Calculated properties

Q: What does r2SCAN give for Mg2HfSnO6 (R3)?
A: The largest Pockels coefficient is 3.14 pm/V, the largest n3r is 22.4 pm/V and the largest n3r over the permittivity along the field is 1.52 pm/V.

Task: estimate the r2SCAN result for tetragonal Ag4O5Te (No. 87).
Answer: mean phonon frequency 255 cm-1, Debye temperature of the mean phonon frequency 490 K, widest phonon gap 87 cm-1, zero point energy 47.5 meV/atom and isochoric specific heat at 298 K 0.331 J/(g K)

Task: estimate the r2SCAN result for tetragonal GaN4PZn2 (No. 82).
Answer: powder d 4.13 pm/V, largest d with pump and harmonic polarised alike 5.64 pm/V and Miller ratio 0.059 pm/V

Task: estimate the r²SCAN+rVV10 result for orthorhombic Ag2CsI3 (No. 62).
Answer: rms displacement along one axis at 0 K (Cs) 0.058 Å, rms displacement along one axis at 0 K (Ag) 0.057 Å and rms displacement along one axis at 0 K (I) 0.053 Å

Q: What does HSE06 give for monoclinic Tl2(C2H2O4)(C2O4) (No. 14)?
A: The electronic permittivity is 3.14, the refractive index is 1.77, the birefringence is 0.136, the reflectance below the gap is 0.077 and the electronic polarisability is 19.5 Å³ per formula unit.

Q: What does r2SCAN give for Ag6SeSF2 (P1) (remark: signs depend on the cell's orientation)?
A: The piezoelectric stress coefficient (e31) is 0.12 C/m², the piezoelectric stress coefficient (e32) is 0.28 C/m², the piezoelectric stress coefficient (e33) is -0.05 C/m², the piezoelectric stress coefficient (e34) is 0.19 C/m², the piezoelectric stress coefficient (e35) is -0.07 C/m² and the piezoelectric stress coefficient (e36) is -0.34 C/m².

Task: estimate the r2SCAN result for monoclinic CaGe2O7Zr (No. 5).
Answer: nearest neighbours (Ge–O) 1.73 Å, nearest neighbours (Zr–O) 2.07 Å and nearest neighbours (Ca–O) 2.28 Å

Task: estimate the r²SCAN+U and HSE06 result for double perovskite CoO6Pr2Ti.
Answer: strongest infrared line 379 cm-1, strongest infrared line's intensity 1368 km/mol, total infrared intensity 11291 km/mol and highest polar longitudinal frequency 681 cm-1

Task: estimate the r²SCAN+rVV10 result for PdSiTe3 (C2/m) (remark: without LO-TO splitting).
Answer: highest zone-center phonon frequency 388 cm-1

Task: estimate the r²SCAN+rVV10 result for cubic Cr4GeTe8 (No. 216).
Answer: rms displacement along one axis at 298 K (Cr) 0.107 Å, rms displacement along one axis at 298 K (Ge) 0.103 Å and rms displacement along one axis at 298 K (Te) 0.107 Å

Task: estimate the r²SCAN + SOC result for orthorhombic Al5Sb3Te3 (No. 25) (remark: The undoped crystal's own electrons and holes change the coefficient by 10 μV/K or more up to 10¹⁸ per cm³ at 900 K, and the second set's often at heavier doping and lower temperature too. Those values hang on the gap, and on giving electrons and holes the same relaxation time. r2SCAN usually makes a gap too narrow. HSE06 gives these bands a gap of 1.43 eV).
Answer: undoped conductivity over relaxation time (a, 600 K) 0.00020 ×10¹⁸ per Ω m s, undoped conductivity over relaxation time (a, 900 K) 0.015 ×10¹⁸ per Ω m s, undoped conductivity over relaxation time (b, 600 K) 5.1e-05 ×10¹⁸ per Ω m s, undoped conductivity over relaxation time (b, 900 K) 0.0040 ×10¹⁸ per Ω m s, undoped conductivity over relaxation time (c, 600 K) 7.6e-05 ×10¹⁸ per Ω m s and undoped conductivity over relaxation time (c, 900 K) 0.0059 ×10¹⁸ per Ω m s

Q: What does r²SCAN+rVV10 give for tetragonal ordered Hg0.5Zn0.5Se (No. 115)?
A: The mean on site force constant (Hg) is 74 N/m, the mean on site force constant (Zn) is 92 N/m and the mean on site force constant (Se) is 126 N/m.